Calculated properties

| compound | symmetry | case | functional | remark | result |
|---|---|---|---|---|---|
| NiCoRe6 | P-6m2 | - | r2SCAN meta-GGA | - | reflectance R at λ = 589 nm 65.40 %; index of refraction at 193 nm 1.254 |
| NiPd2Fe4Mn | P4/mmm | +2.4% uniaxial strain along [100] | r2SCAN meta-GGA | - | reflectance R at λ = 589 nm 60.35 %; index of refraction at 589 nm 2.913; index of refraction at 193 nm 1.105 |
| ZnIn2SnSb4 | Amm2 | - | r2SCAN meta-GGA | - | reflectance R at λ = 589 nm 37.63 %; index of refraction at 589 nm 3.679; k (589 nm) 1.305; index of refraction at 193 nm 0.788; k (193 nm) 2.067 |
| ReTa2S2Se4 | P3m1 | - | r2SCAN+D3(BJ) | - | reflectance R at λ = 589 nm 27.89 %; index of refraction at 589 nm 3.052; k (589 nm) 0.715; index of refraction at 193 nm 2.143; k (193 nm) 2.081 |
| RbIrF6 (rubidium hexafluoroiridate(V)) | R-3m | - | DFT (PBEsol) | doubtful: two programs disagree under PBEsol | reflectance R at λ = 589 nm 9.926 %; index of refraction at 589 nm 1.920; index of refraction at 193 nm 2.309; k (193 nm) 0.332 |
| SrTiO3 (STO) | Imma | - | DFT (PBEsol) | doubtful: two programs disagree under PBEsol | reflectance R at λ = 589 nm 23.88 %; k (193 nm) 0.738 |
| PtTa | Pm-3m | - | DFT (PBEsol) | - | reflectance R at λ = 589 nm 81.98 %; k (589 nm) 3.484 |
| InSeO3H | P-1 | - | HSE06+BSE | - | reflectance R at λ = 589 nm 13.75 %; index of refraction at 589 nm 2.179 |
| In5BAs6 | Pm | +1% biaxial strain in the (001) plane | DFT (PBEsol) | - | reflectance R at λ = 589 nm 40.01 %; index of refraction at 589 nm 3.933; k (589 nm) 1.375; index of refraction at 193 nm 0.995; k (193 nm) 2.357 |
| GaIn2P2As | Immm | at 5 GPa | r2SCAN meta-GGA | - | reflectance R at λ = 589 nm 46.57 %; index of refraction at 589 nm 4.700; index of refraction at 193 nm 1.032; k (193 nm) 1.967 |
| BiRu2O6 | P-31m | +1% biaxial strain in the (0001) plane | DFT (PBEsol) | - | reflectance R at λ = 589 nm 21.17 %; index of refraction at 589 nm 2.532; k (589 nm) 0.612; index of refraction at 193 nm 1.913; k (193 nm) 1.563 |
| B20 CoGe | P213 | -1.2% biaxial strain in the (001) plane | DFT (PBEsol) | - | reflectance R at λ = 589 nm 42.81 %; index of refraction at 589 nm 2.936; k (589 nm) 2.246; index of refraction at 193 nm 1.884; k (193 nm) 2.997 |
| ordered In0.375Ga0.5Al0.125Sb | Pm | - | r2SCAN meta-GGA | - | reflectance R at λ = 589 nm 40.90 %; index of refraction at 589 nm 4.380; k (193 nm) 2.192 |
| Ga5AuCo4 | P4/mmm | - | DFT (PBEsol) | - | reflectance R at λ = 589 nm 50.51 %; index of refraction at 589 nm 2.892; k (589 nm) 2.868; index of refraction at 193 nm 2.157; k (193 nm) 2.679 |
| MoV2Ge | Ama2 | - | DFT (PBEsol) | - | reflectance R at λ = 589 nm 62.03 %; index of refraction at 589 nm 4.266; k (589 nm) 4.149; index of refraction at 193 nm 1.616; k (193 nm) 2.479 |
| Sn3SeTe2 | I4/mmm | - | DFT (PBEsol) | - | reflectance R at λ = 589 nm 71.72 %; index of refraction at 589 nm 3.568; k (589 nm) 5.440; index of refraction at 193 nm 1.181; k (193 nm) 2.003 |
| Ga5Ni2RhRu2 | R-3m | +0.5% uniaxial strain along [0001] | r2SCAN meta-GGA | - | reflectance R at λ = 589 nm 48.46 %; index of refraction at 589 nm 2.689; k (589 nm) 2.695; index of refraction at 193 nm 2.471; k (193 nm) 2.203 |
| Hf4Si2AsS | P-6m2 | - | r2SCAN meta-GGA | - | reflectance R at λ = 589 nm 52.16 %; index of refraction at 193 nm 1.851; k (193 nm) 2.433 |
| D019 InTi3 | P6_3/mmc | - | optB86b-vdW | - | reflectance R at λ = 589 nm 53.70 %; index of refraction at 589 nm 3.370; k (589 nm) 3.165; index of refraction at 193 nm 1.502; k (193 nm) 2.425 |
| SnSi6C3Ge4 | Cm | -1.5% uniaxial strain along [100] | DFT (PBEsol) | - | reflectance R at λ = 589 nm 51.35 %; index of refraction at 589 nm 4.271; k (589 nm) 2.709; index of refraction at 193 nm 1.374; k (193 nm) 2.462 |
| rutile-type ruthenium(IV) oxide | - | - | r2SCAN meta-GGA | doubtful: two programs disagree under PBEsol | reflectance R at λ = 589 nm 60.72 %; k (589 nm) 1.702; k (193 nm) 1.014 |
| CuPN2 | I-42d | - | HSE06+BSE | - | reflectance R at λ = 589 nm 17.28 %; index of refraction at 589 nm 2.423 |
| YPd5Se | P4/mmm | - | DFT (PBEsol) | - | reflectance R at λ = 589 nm 54.67 %; index of refraction at 589 nm 3.189; k (589 nm) 3.254; index of refraction at 193 nm 1.403; k (193 nm) 1.669 |
| GaMn4C2As | P-6m2 | at 4.5 GPa | DFT (PBEsol) | - | reflectance R at λ = 589 nm 51.24 %; index of refraction at 589 nm 3.663; index of refraction at 193 nm 1.546; k (193 nm) 2.821 |
| Mn2YB6 | Immm | - | TM | doubtful | reflectance R at λ = 589 nm 52.65 %; index of refraction at 589 nm 2.577; k (589 nm) 2.996; index of refraction at 193 nm 1.983; k (193 nm) 2.068 |
| GeMg4O5 | I4/mmm | at 20 GPa | mBJ | - | reflectance R at λ = 589 nm 12.31 %; index of refraction at 193 nm 1.600; k (193 nm) 0.322 |
| Hf5Si3 | P6_3/mcm | - | LAK | - | reflectance R at λ = 589 nm 51.78 %; index of refraction at 589 nm 3.589; k (589 nm) 2.952; index of refraction at 193 nm 2.139; k (193 nm) 2.108 |
| GeSn6C | Amm2 | - | DFT (PBEsol) | - | reflectance R at λ = 589 nm 43.87 %; index of refraction at 589 nm 4.112; k (589 nm) 1.780; index of refraction at 193 nm 0.703; k (193 nm) 2.163 |
| RuZr3 | Pm-3n | - | MS2 | - | reflectance R at λ = 589 nm 67.25 %; index of refraction at 589 nm 3.710; k (589 nm) 4.810; index of refraction at 193 nm 1.373; k (193 nm) 2.442 |
| InNb3 | P6_3/mmc | - | MS1 | - | reflectance R at λ = 589 nm 57.68 %; index of refraction at 589 nm 4.105; k (589 nm) 3.569; index of refraction at 193 nm 1.647; k (193 nm) 2.383 |
| Nb3WC2N2 | P3m1 | - | SCAN | - | reflectance R at λ = 589 nm 45.02 %; index of refraction at 589 nm 4.285; k (589 nm) 1.801; index of refraction at 193 nm 2.260; k (193 nm) 2.407 |
| Mg5Ba2Si3 | P4mm | - | DFT (PBEsol) | - | reflectance R at λ = 589 nm 52.70 %; index of refraction at 589 nm 3.837; k (589 nm) 3.009; index of refraction at 193 nm 0.595; k (193 nm) 1.777 |